Simulation summary

r²SCAN gives interstitial H in amorphous In-Ga-Zn oxide (In:Ga:Zn = 3:2:1) (174-atom sample no. 2, Fermi level at the conduction band minimum, against ½H2) (remark: a learned potential made the glass; not checked against measurements) a formation energy at the most stable site in charge state +1 of -1.29 eV and a most-stable-site formation energy (charge -1, only hydridic H counted at -1) of 0.71 eV.

PBEsol on HSE06 geometries predicts that a nitrogen–silicon divacancy in β-Si₃N₄ (charge 0, spin 1/2, on the N site with 3 Si at a mean 1.73 Å, about Cs symmetry, nucleus: Si with 4 N at 1.63 to 1.77 Å, 4.28 Å from the atom with the most spin, mean of 2 alike) (remark: the isotropic part lacks core polarization) has a Fermi-contact hyperfine coupling a for silicon-29 of 3.60 MHz and a ²⁹Si dipolar hyperfine coupling T (A∥ = a_iso + 2T) of -0.72 MHz.

HSE gives substitutional platinum on the aluminum site in wurtzite AlN (net charge -3, off-centre Pt in the optimised geometry) a shortest Pt–N distance among the neighbors of Pt and of its initial site of 2.09 Å, a longitudinal spring constant between platinum and its nearest nitrogen atom among the neighbors of its relaxed and initial positions of 11.1 eV/Å², an interatomic distance from Pt to its 2nd nearest N among the neighbours of Pt and of its original site of 2.14 Å, a Pt–N bond-stretching force constant k (2nd closest N among the neighbours of Pt and of its original site) of 8.2 eV/Å², a shortest Pt–Al distance among the neighbors of Pt and of its initial site of 2.46 Å and a longitudinal spring constant between platinum and its nearest aluminum atom among the neighbors of its relaxed and initial positions of 4.8 eV/Å².

HSE06 on r²SCAN geometries predicts that an In atom (bonded to 5 O; 3.93 Å from the defect) at an O vacancy holding one H (charge +1; as H on metal; the missing O was bonded to 1 Ga and 2 Zn; nearest metals Ga at 1.8 Å, Zn at 1.9 Å, Zn at 2.3 Å, Zn at 2.6 Å and Ga at 3.3 Å) in amorphous In-Ga-Zn-O (In:Ga:Zn = 1:3:6) (remark: such values missed their lab check, which had only other elements; a learned potential made the glass) has a ¹¹⁵In NMR quadrupolar coupling parameter C_Q of 170 MHz.

r²SCAN predicts that silver at an interstitial site in 4H-SiC (total spin moment of 1 μB in the +2 charge state and 0 μB in the +1 charge state, with a metastable structure in the +1 charge state) (remark: such energies were too low in their lab check) has a vertical emission energy for radiative electron capture at charge state +2 of 2.04 eV, a Franck-Condon photoionization energy for electron release from charge +1 of 2.57 eV and a vertical excitation energy from the VBM to the defect level, initial charge state +2 of 0.57 eV.

scalar-relativistic r²SCAN predicts that a neutral Br atom interacting with a neutral Cd atom in vacuum (putative electronic ground state) has a highest occupied one-electron energy level at an internuclear separation of 0.7 Å of -2.31 eV, a highest occupied one-electron energy level at an internuclear separation of 0.8 Å of -2.24 eV, a highest occupied one-electron energy level at an internuclear separation of 0.9 Å of -2.49 eV, a highest occupied one-electron energy level at an internuclear separation of 1 Å of -2.85 eV, a highest occupied one-electron energy level at an internuclear separation of 1.1 Å of -3.20 eV and a highest occupied one-electron energy level at an internuclear separation of 1.2 Å of -3.52 eV.

r²SCAN+rVV10 predicts that hexafluoroacetylacetone (enol) adsorbed on bare Mo(110) (1.12 nm² cell) has a change in surface dipole moment per simulation cell upon adsorption (positive when its positive end faces outward) of 0.05 e Å, a Δφ on adsorption of -0.12 eV, a ZPVE contribution to the adsorption energy of -0.05 eV and a harmonic adsorption entropy at 250 °C and 1 bar of -220 J/(mol K).

ωB97X-D3(BJ) predicts that gaseous ScCl2(OMe)⁻ (doublet, anion of: dichloro(methoxo)scandium) has a Sc–Cl interatomic distance (central atom to ligand) of 2.418 Å, a Sc-O internuclear distance of 1.914 Å, a Cl–Sc–Cl angle of 122 degrees and a θ(Cl–Sc–O) of 119 degrees.

r²SCAN gives an O atom (bonded to 1 In, 1 Ga and 1 Zn; 2.63 Å from the defect) at an O vacancy holding two H (charge +2; as one H on metal and a hydroxyl; the missing O was bonded to 2 In and 2 Zn; nearest metals In at 2.0 Å, In at 2.2 Å, Zn at 2.2 Å, Zn at 2.3 Å and Ga at 3.4 Å) in low-density non-crystalline InGaZnO₄ (mass density 5.24 g/cm³) (remark: such values missed their lab check; a learned potential made the glass; the sign means little, as η is near 1) a ¹⁷O QCC (C_Q) of 2.60 MHz and an EFG asymmetry parameter η of 0.97.

ωB97X-D3(BJ) predicts that gaseous HfCl4⁺ (doublet, cation of: hafnium tetrachloride) has a zero-point energy of 0.127 eV, a lowest vibrational frequency in the harmonic approximation of 54 1/cm and a highest harmonic vibrational frequency of 452 1/cm.

r²SCAN gives slip by 1/6[11-2] on (111) in GaN (space group F-43m) (in the glide set) a modulus of the Burgers vector for this slip of 1.837 Å.

PBEsol ΔSCF on r²SCAN+rVV10 geometries gives a C atom (bonded to H, 2 C and Co; one of 5 alike) of intact adsorbed CoCp(CO)2 on CoSi₂(111) (bare, Si-Co-Si termination) (coverage 0.91 × 10¹⁴ cm⁻²) (remark: its lab check passed, but had no case like this; partly dissociated, with a bond stretched by over 18%) an EB(C 1s) (EF = 0, calibrated to one experimental line) of 284.71 eV.

r²SCAN + SOC + Boltzmann transport with a constant mean free path gives Zr₅Rh₂In₄ (space group Pbam) (geometry optimized at the r²SCAN level, axis convention c < a < b) (remark: not checked against measurements) a transverse orbital magnetoresistance Δρ/ρ at Bλ = 100 T nm (averaged over three axes) of 5.7 %, a transverse orbital magnetoresistance Δρ/ρ at Bλ = 1000 T nm (averaged over three axes) of 170 %, an ordinary (orbital) longitudinal magnetoresistance averaged over three axes at a field–mean-free-path product of 100 T nm of 1.6 % and an ordinary (orbital) longitudinal magnetoresistance averaged over three axes at a field–mean-free-path product of 1000 T nm of 17 %.

harmonic transition-state theory on r²SCAN+rVV10//rev-vdW-DF2 predicts that the reaction O2* → 2 O* on Rh(111) precovered with 1.3 (Cp) per nm² (1.57 nm² cell) (remark: the same calculation in rev-vdW-DF2 missed its lab check on clean surfaces' barriers; the slab's lower magnetic state isn't used) has a decadic logarithm of the forward rate coefficient in s⁻¹ at 200 °C of 11.8, a decadic logarithm of the forward rate coefficient in s⁻¹ at 300 °C of 12.0, a decadic logarithm of the forward rate coefficient in s⁻¹ at 400 °C of 12.1 and a log10 of the reverse rate constant in s⁻¹ at 300 °C, per site at unit coverages of -11.9.

rev-vdW-DF2//r²SCAN+rVV10 predicts that the reaction O-[C6H15Si]* + MoO2Cl2 → O-MoOCl2(O[C6H15Si])* at a full inhibitor layer of butyl(dimethylamino)dimethylsilane (bound by SiMe2(nBu)(NMe2) + H* → SiC6H15* + C2H7N; 2.7 per nm²) on amorphous Al₂O₃ surface with an OH density of 7.2 nm⁻² (cell footprint 1.11 nm²) (remark: not checked against measurements; one patch of a glass that a learned potential made; the slab has a lower form) has a final-state energy with products adsorbed, relative to reactants at infinite separation of -0.55 eV.

r²SCAN + SOC + Boltzmann transport with a constant mean free path predicts that LiZrSe₂ (space group P-3m1) (r2SCAN-optimized geometry) (remark: not checked against measurements; the lattice has imaginary phonons at 295 K in one or more functionals) has a transverse orbital magnetoresistance Δρ/ρ at Bλ = 100 T nm (averaged over three axes) of 0.34 %, a transverse orbital magnetoresistance Δρ/ρ at Bλ = 1000 T nm (averaged over three axes) of 18 %, an ordinary (orbital) longitudinal magnetoresistance averaged over three axes at a field–mean-free-path product of 100 T nm of 0.12 % and an ordinary (orbital) longitudinal magnetoresistance averaged over three axes at a field–mean-free-path product of 1000 T nm of 8.7 %.